DFT results

GdSb2O4Cl in P4/mmm by DFT-PBEsol -> calculated density 6.727 g/cm^3, average nearest-neighbor distance 2.321 angstrom, unit-cell parameter a 3.777 angstrom, lattice constant c 8.654 angstrom, average distance from the Gd site to its 8 nearest neighbors 2.369 angstrom
UBiTe in P4/nmm, +1% biaxial strain in the (001) plane by DFT-PBEsol -> ε⊥ (normal to the (001) plane) -0.470 %
Pb6STe5 in C2/m, No. 12 by DFT-r2SCAN (remark: doubtful: it includes the strain energy of another functional's geometry) -> ΔEf -0.5 eV atom⁻¹
TaNb3Mo3Al in R3, No. 146, under biaxial strain of +0.75% in the (11-20) plane by DFT-r2SCAN -> lattice constant c 8.938 angstrom, calculated density 9.492 g/cm^3, average nearest-neighbor distance 2.631 angstrom, distance from molybdenum to the closest atom in its first coordination shell 2.553 angstrom, largest Mo–ligand distance in the first coordination shell 3.185 angstrom, ε⊥ (normal to the (11-20) plane) -0.664 %
Pb2RuTaO6 in P4/mmm, No. 123, under biaxial strain of -2% in the (110) plane by PET-OMat-S (machine-learned potential) -> E(ε) − E(0) 9.060 meV/atom, direction-averaged in-plane stress σip (positive for tension) -5.617 GPa
Sc2LiCu2 in I4/mmm, No. 139 by DFT-r2SCAN -> elastic constant C33 62.88 GPa, elastic constant C44 40.05 GPa, VRH Poisson's ratio 0.256, polycrystalline longitudinal sound velocity 4.799 km/s, polycrystalline transverse sound velocity 2.748 km/s, elastic-constant Debye temperature TD 350.0 K
TiSi3O8 in P2/m, No. 10, under biaxial strain of +1% in the (001) plane by optB88-vdW -> direction-averaged hole mass mh (harmonic mean) 1.565 mₑ, E(ε) − E(0) 2.463 meV/atom, direction-averaged in-plane stress σip (positive for tension) 4.459 GPa
Ta3TiMn8In4 in Pm-3m, No. 221 by rMS-RPBEl (remark: doubtful) -> magnetic moment per atom 1.1 Bohr magnetons per atom
Na2SnF6 in P-31m by DFT-PBEsol -> cell volume per atom 14 Å3/atom
C10H24N2NiO6 in C2, No. 5, 1 GPa by DFT-HSE06 -> largest local magnetic moment (spin contribution) 1.739 μ_B
Zr2HfRh3 in Immm by DFT-r2SCAN -> calculated density 10.38 g/cm^3, average nearest-neighbor distance 2.718 angstrom, unit-cell parameter a 3.263 angstrom, length of lattice vector b 4.363 angstrom, lattice constant c 15.05 angstrom, average distance from the Hf site to its 8 nearest neighbors 2.712 angstrom
RhNiCu3Al5 in P4mm by HSEsol -> calculated electronic band gap 0.0 eV
PS2 in C2/m, No. 12, in the AsS2 lattice by MGGAC -> direction-averaged hole mass mh (harmonic mean) 0.350 mₑ
SnZn3 in Pm-3m, No. 221 by DFT-PBEsol -> K0 68 GPa
LiZn2AlSe4 in I-4, No. 82, in the LiCd2AlSe4 lattice by PET-MAD-S 1.6 (machine-learned potential) -> arithmetic mean of the Voigt and Reuss shear moduli 23.75 GPa, Young's modulus E in the Hill approximation 56.44 GPa, elastic constant C11 52.73 GPa, elastic constant C12 18.89 GPa, elastic constant C13 18.83 GPa, elastic constant C33 53.25 GPa
Sr2SH2 in P-3m1, No. 164 by PET-MAD-S 1.6 (machine-learned potential) -> ΔEf -1.4 eV atom⁻¹
Ba2Ag2Te2Se in C2/m, No. 12 by DFT-r2SCAN (remark: doubtful) -> electron band mass 0.53 mₑ
Pt2Ni2CuRu3 in I4mm, No. 107 by SevenNet-0 (machine-learned potential) -> ΔEf 0.1 eV atom⁻¹
Pt3HgIn2 in P4/mmm, No. 123, under biaxial strain of +4.5% in the (001) plane by DFT-HSE06 -> calculated electronic band gap 0.0 eV
V4MnRu in P4/mmm, No. 123 by DFT-r2SCAN -> unit-cell parameter a 2.925 angstrom, lattice constant c 8.924 angstrom, calculated density 7.827 g/cm^3, average nearest-neighbor distance 2.536 angstrom, distance from ruthenium to the closest atom in its first coordination shell 2.575 angstrom, largest Ru–ligand distance in the first coordination shell 2.575 angstrom
cubic BaTiO3 in Pm-3m, -2.4% biaxial strain in the (001) plane by DFT-HSE06 -> calculated lowest direct band-gap energy E_dir 3.284 eV; vs measured: unstrained BaTiO3 (Pm-3m): band gap = 3.41 eV (thermal gap from high-temperature equilibrium conductivity (above 600 C), conductivity minimum vs PO2)
C9H5N in P-1, No. 2, 0.5 GPa by rVV10 (remark: doubtful: the cell isn't fully relaxed) -> calculated electronic band gap 2.7 eV
C2H4S2 in Pna21, No. 33 by rVV10 -> cell volume per atom 13 Å3/atom
YHfFe2CGe2 in Cm, No. 8, 7.5 GPa by DFT-r2SCAN -> unit-cell parameter a 10.23 angstrom, length of lattice vector b 3.774 angstrom, lattice constant c 6.495 angstrom, calculated density 8.959 g/cm^3, average nearest-neighbor distance 2.106 angstrom, distance from yttrium to the closest atom in its first coordination shell 2.540 angstrom